Calculated properties

Task: estimate the r2SCAN result for CrW5V6 in Immm.
Answer: closest V–W contact distance 2.62 Å and closest V–Cr contact distance 2.63 Å

Task: estimate the r2SCAN+U result for CuCoCrO4 in P4122 (remark: One compound that might be among its lowest competing phases, Cu5Co19O32 (structure by analogy, space group R3m, with 56 atoms in its primitive cell), went uncalculated, so the energy above the hull may be too low).
Answer: ΔE_hull 39 meV per atom

Q: What does r2SCAN+rVV10 give for TlKRb2Br4 in P2/m?
A: The formation enthalpy is -1.71 eV per atom.

Q: What does r2SCAN give for Ti2GdNaO6 in Pmn21?
A: The Gd magnetic moment is 6.87 μB.